DFT results

Crystal; Space group; System; Method; Absolute Seebeck coefficient S(T = 600 K) at doping level N = 1e+18 cm⁻³ [μV K⁻¹]; Absolute Seebeck coefficient S(T = 600 K) at doping level N = 1e+19 cm⁻³ [μV K⁻¹]; Absolute Seebeck coefficient S(T = 600 K) at doping level N = 1e+20 cm⁻³ [μV K⁻¹]; Absolute Seebeck coefficient S(T = 600 K) at doping level N = 1e+21 cm⁻³ [μV K⁻¹]
SrSc2S4; Pnma, no. 62; hole carriers; HSE06+SOC; 590; 393; 208; 86